Zn$_{2}$Ge$_{3}$O$_{8}$ [#212] was studied in hybrid DFT (HSE06), where its computed min. direct gap equals 4.64 eV, its theoretical density equals 5.68 g cm⁻³ and its ΔE vs. competing phases equals 7 meV atom⁻¹. Measurements on it find a density of 5.72 g/cm³ (ordered spinel, X-ray density).
Sc4CoZn3 [P4/mmm] was studied in revTPSS (remark: the magnetic order is undecided), where its net magnetic moment μ equals 0.05 Bohr magnetons per atom.
The (10-10) surface of Ti4SiN3 [P63/mmc] was studied in DFT (r2SCAN), where its vacuum work function equals 3.22 eV.
Within DFT (r2SCAN), AgIn2SbTe2 [Cm] is found to have a formation energy from the elements of -0.31 eV per atom.
Within DFT (r2SCAN), interstitial Cu in Al4Si [I4/m] is found to have a relaxation volume of one Cu interstitial of 27.8 Å^3 and a ΔM$_{tot}$ of the cell on adding one Cu atom of 0.00 μB.
Within G0W0 with spin-orbit coupling, PbIBr$_{2}$ [#12] is found to have a computed band-gap energy of 3.15 eV.
YSc$_{3}$O$_{6}$ (yttrium scandium oxide) [#206] was studied in hybrid DFT (HSE06), where its computed min. direct gap equals 5.47 eV and its computed E$_{g}$^SOC equals 5.41 eV.
Li$_{2}$Ga$_{2}$GeS$_{6}$ [#43] was studied in DFT (r2SCAN), where its K$_{0}$ equals 34 GPa.
Within r²SCAN+rVV10, a CuSiAsTe(10-14) slab [#160] is found to have a surface energy σ of 0.51 J m-2.
Within DFT (r2SCAN), the neutral oxygen vacancy in MgNi$_{2}$O$_{3}$(O$_{2}$) [#63] (in the oxygen-rich limit) is found to have a formation enthalpy of 0.24 eV.
Within BEEF-vdW, on RPBE's structures, the (111) surface of TaZn2Ga [P4/mmm] is found to have a BEEF-vdW hydrogen adsorption energy E$_{ads}$ of -0.64 eV.
Ba$_{7}$SrW$_{8}$N$_{24}$ (barium strontium tungsten nitride) [#1] was studied in hybrid DFT (HSE06), where its V/N equals 16.6 A^3/atom.
A neutral Cd vacancy in Pt2CdSb [Pbcm] was studied in r²SCAN+rVV10, where its vacancy-induced change in total magnetic moment equals 0.00 μB.
Within DFT (r2SCAN), Gd2RhSi3 [P6/mmm] is found to have a formation energy from the elements of -0.96 eV per atom.
Within PET-MAD, the (100) face of Sc$_{3}$ZrO (scandium zirconium oxide) [#8] is found to have an adsorption energy of intact NH$_{3}$ from a machine-learned potential, with geometries optimized by the same potential of -0.76 eV.
LiCuGa2Se4 [I-4] was studied in hybrid DFT (HSE06), where its computed min. direct gap equals 2.11 eV and its computed E$_{g}$^SOC equals 2.04 eV.
Within r²SCAN+rVV10, Tl$_{2}$(SeO$_{3}$)$_{3}$ [#14] is found to have a hole polaron level depth (ε$_{pol}$ − E$_{VBM}$) of 1.94 eV, an energy gain upon hole self-trapping of 0.54 eV and a STH level depth on oxygen of 1.94 eV.
Within SCAN, Ba$_{2}$Mg(AsO$_{4}$)$_{2}$ [#14] is found to have a V/N of 15.7 A^3/atom.
Within DFT (r2SCAN), the (010) surface of Fe3Co7 [C2/m] is found to have a meta-GGA (r2SCAN) adsorption energy for *O of -0.81 eV, a meta-GGA (r2SCAN) adsorption energy for *N of -0.57 eV and a difference in adsorption energies (N minus O) at the r²SCAN level of 0.231 eV.
Within r²SCAN+rVV10, HfTiInN (hafnium titanium indium nitride) [#164] is found to have a net magnetic moment μ of 0.00 Bohr magnetons per atom.
An interstitial nickel atom in Sr$_{2}$Hf$_{3}$O$_{8}$ (strontium hafnium oxide) [#12] was studied in the study of a defect (r²SCAN, against HSE06's band edges), where its formation energy of the defect with the Fermi level at mid-gap, under growth conditions that favour it equals 1.49 eV and its midgap interstitial formation energy E$_{form}$ relative to the elemental phase equals 1.49 eV.
Within DFT (r2SCAN), Ca2Cu2Sn3 [Cmcm] is found to have a theoretical density of 5.79 g cm⁻³, a ΔE vs. competing phases of 42 meV atom⁻¹, a cohesive energy per atom of 3.52 eV per atom and a total density of states (TDOS) at E$_{F}$ of 0.36 per eV per atom.
Within a search for hops corrected in HSE06 (with a learned potential, which alone relaxed some or all structures), zircon-type scandium vanadate [#141] is found to have a HSE06 hydrogen interstitial migration energy for three-dimensional diffusion of 0.597 eV.
Within DFT (r2SCAN), the (10-11) face of V$_{5}$Al$_{2}$C$_{3}$ (vanadium aluminum carbide) [#166] is found to have a surface energy σ of 2.49 J m-2.